Calculated properties

At the rev-vdW-DF2 on r2SCAN+rVV10 geometries level, one CH4 molecule in OSG network (SiCOH) of composition Si32C16O48H32 whose bridging units are 25% CH2 (most stable site in a single supercell, center 2.5 Å from the nearest unperturbed host atom, shortest guest–host distance d(H–H) = 2.32 Å) (remark: not checked against measurements; the glass is a bond-switching model) shows an incorporation energy relative to the isolated gas species (negative if bound) of -0.27 eV. At the ωB97X-D3(BJ) level, gaseous CoCl2(NH2) (name: amidodichlorocobalt) shows a q_Hirshfeld(Co) of 0.38 e, a q_Hirshfeld per Cl atom of -0.22 e, a sum of Hirshfeld atomic charges in the amido ligand of 0.06 e, a net Hirshfeld spin population at the Co site of 2.85, a Hirshfeld spin density on each chlorine atom of 0.27 and a Hirshfeld spin population of the amido group of 0.61.